{"compound": "Mg5VO6", "space_group": "C2/m", "method": "HSE", "ΔE_f [eV atom⁻¹]": -2.7}
{"compound": "TbSb3S6", "space_group": "P21/m", "system": "H interstitial defect", "method": "r2SCAN+rVV10, against HSE06's band edges", "remark": "4f levels left out", "energy separation between the deepest defect level and the nearest band edge [eV]": 0.53, "donor level below the CBM [eV]": 0.53, "acceptor ionization energy [eV]": 0.99}